Q: What does r2SCAN give for Ca7Cu3 (P63mc)?
A: The plasma frequency is 2.78 eV, the rms Fermi velocity is 3.66 ×10⁵ m/s, the resistivity times mean free path is 24.6 ×10⁻¹⁶ Ω m², the lowest plasma frequency is 2.73 eV, the highest plasma frequency is 2.89 eV and the resistivity times mean free path along best axis is 23.1 ×10⁻¹⁶ Ω m².